First-principles data

According to r2SCAN, VZn8 [I4/mmm] has a nearest neighbours (Zn–Zn) of 2.64 Å and a nearest neighbours (V–Zn) of 2.73 Å.
According to r2SCAN+rVV10, NaSCN·2H2O [P-1] has a nearest neighbours (O–H) of 0.97 Å, a nearest neighbours (C–N) of 1.18 Å, a nearest neighbours (C–S) of 1.63 Å and a nearest neighbours (Na–O) of 2.36 Å.
According to r2SCAN, Li2PaTiSe4 [P2/m] has a nearest neighbours (Li–Se) of 2.72 Å, a nearest neighbours (Ti–Se) of 2.72 Å and a nearest neighbours (Pa–Se) of 2.82 Å.
According to r2SCAN, Li2Ag3PuO6 [C2/m] has a nearest neighbours (Pu–O) of 2.01 Å, a nearest neighbours (Ag–O) of 2.06 Å and a nearest neighbours (Li–O) of 2.10 Å.
According to r2SCAN, CeAgCd2 [Fm-3m] has a nearest neighbours (Ag–Cd) of 3.12 Å and a nearest neighbours (Ce–Cd) of 3.12 Å.
At the r2SCAN level, CoRuP2 [P21/m] shows a nearest neighbours (Co–P) of 2.23 Å and a nearest neighbours (Ru–P) of 2.32 Å.
According to r2SCAN, K2Hf(IO3)6 [R-3] has a nearest neighbours (I–O) of 1.81 Å, a nearest neighbours (Hf–O) of 2.07 Å and a nearest neighbours (K–O) of 2.87 Å.
At the r2SCAN level, indium (In) [R-3m] shows a nearest neighbours (In–In) of 3.33 Å.
At the r2SCAN level, Ca2AuP [Fm-3m] shows a nearest neighbours (Ca–Au) of 3.09 Å and a nearest neighbours (Ca–P) of 3.09 Å.
At the r2SCAN level, Sn2SbO6 [P42/mnm] shows a nearest neighbours (Sn–O) of 2.08 Å and a nearest neighbours (Sb–O) of 2.09 Å.
At the r2SCAN level, Y5MgSe6 [C2/m] shows a nearest neighbours (Mg–Se) of 2.73 Å and a nearest neighbours (Y–Se) of 2.85 Å.
At the r2SCAN level, Ca4RhAg [P4/mmm] shows a nearest neighbours (Ca–Rh) of 3.00 Å and a nearest neighbours (Ca–Ag) of 3.14 Å.
According to r2SCAN, NiCuZn5 [P4/mmm] has a nearest neighbours (Ni–Zn) of 2.43 Å, a nearest neighbours (Zn–Zn) of 2.56 Å and a nearest neighbours (Cu–Zn) of 2.58 Å.
At the r2SCAN+rVV10 level, CsPr2Ag3Te5 [Cmcm] shows a nearest neighbours (Ag–Te) of 2.78 Å, a nearest neighbours (Pr–Te) of 3.15 Å and a nearest neighbours (Cs–Te) of 3.79 Å.
At the r2SCAN level, TlY2AgS4 [Cmcm] shows a nearest neighbours (Ag–S) of 2.48 Å, a nearest neighbours (Y–S) of 2.73 Å and a nearest neighbours (Tl–S) of 3.07 Å.
According to r2SCAN, Ca2Mg3In2 [C2/m] has a nearest neighbours (Mg–In) of 2.87 Å and a nearest neighbours (Ca–In) of 3.22 Å.
According to r2SCAN+rVV10, La2Br5 [P21/m] has a nearest neighbours (La–Br) of 3.02 Å.
According to r2SCAN, Y3Pt4Al4 [Immm] has a nearest neighbours (Pt–Al) of 2.56 Å and a nearest neighbours (Y–Pt) of 2.95 Å.
At the r2SCAN level, YIn2 [I41/amd] shows a nearest neighbours (In–In) of 3.12 Å and a nearest neighbours (Y–In) of 3.16 Å.
At the r2SCAN+rVV10 level, C40H26K2O8 [C2/c] shows a nearest neighbours (H–C) of 1.08 Å, a nearest neighbours (H–O) of 1.21 Å, a nearest neighbours (C–O) of 1.24 Å, a nearest neighbours (C–C) of 1.38 Å and a nearest neighbours (K–O) of 2.70 Å.
According to r2SCAN+rVV10, LiPaSb2S6 [R3] has a nearest neighbours (Sb–S) of 2.56 Å, a nearest neighbours (Li–S) of 2.57 Å and a nearest neighbours (Pa–S) of 2.63 Å.
At the r2SCAN level, ZrNi4Ru [F-43m] shows a nearest neighbours (Ni–Ni) of 2.35 Å, a nearest neighbours (Ni–Ru) of 2.78 Å and a nearest neighbours (Zr–Ni) of 2.79 Å.
According to r2SCAN, La3ZnGe2 [Pnma] has a nearest neighbours (Zn–Ge) of 2.60 Å, a nearest neighbours (La–Zn) of 3.04 Å and a nearest neighbours (La–Ge) of 3.15 Å.
According to r2SCAN, La4ScPd15 [P4/mmm] has a nearest neighbours (Pd–Pd) of 2.79 Å, a nearest neighbours (Sc–Pd) of 2.79 Å and a nearest neighbours (La–Pd) of 2.95 Å.
According to r2SCAN, ScFe4B4 [P21/m] has a nearest neighbours (B–B) of 1.70 Å, a nearest neighbours (Fe–B) of 1.94 Å and a nearest neighbours (Sc–B) of 2.57 Å.
At the r2SCAN level, La2Ni4SnSb3 [P-4m2] shows a nearest neighbours (Ni–Sb) of 2.53 Å, a nearest neighbours (Ni–Sn) of 2.56 Å and a nearest neighbours (La–Ni) of 3.29 Å.
According to r2SCAN+rVV10, C28H22Cl2CuN6O2S2 [P-1] has a nearest neighbours (C–H) of 1.08 Å, a nearest neighbours (C–O) of 1.27 Å, a nearest neighbours (C–N) of 1.32 Å, a nearest neighbours (C–C) of 1.37 Å, a nearest neighbours (C–S) of 1.76 Å and a nearest neighbours (Cu–N) of 1.97 Å.
At the r2SCAN+rVV10 level, HgSbAs [P3m1] shows a nearest neighbours (Sb–As) of 2.75 Å and a nearest neighbours (Hg–As) of 3.02 Å.
According to r2SCAN, Li2Ag2Al [C2/m] has a nearest neighbours (Ag–Al) of 2.70 Å and a nearest neighbours (Li–Ag) of 2.71 Å.
According to r2SCAN, LaRh4Ga6 [P-6m2] has a nearest neighbours (Rh–Ga) of 2.53 Å and a nearest neighbours (La–Ga) of 3.19 Å.
At the r2SCAN+rVV10 level, EuHgSnS4 [Ama2] shows a nearest neighbours (Sn–S) of 2.37 Å, a nearest neighbours (Hg–S) of 2.45 Å and a nearest neighbours (Eu–S) of 3.00 Å.
According to r2SCAN, Y5Au2Si2 [Cmce] has a nearest neighbours (Si–Si) of 2.53 Å, a nearest neighbours (Y–Au) of 2.94 Å and a nearest neighbours (Y–Si) of 2.99 Å.